Computed values

According to r2SCAN+rVV10, the AlAs(110) [F-43m]/Sr₂Ta₂O₇(010) [Cmcm] interface has a work of interfacial separation of 1.15 J/m^2, a closest atomic contact across the interface of 1.90 Å and an interface dipole potential of 2.02 eV.

At the r2SCAN+rVV10 level, the SrZn₂As₂(0001) [P-3m1]/ZrO₂(100) [Pca2₁] interface shows a work of interfacial separation of 0.870 J/m^2, a closest atomic contact across the interface of 2.00 Å and an interface dipole potential of 0.505 eV.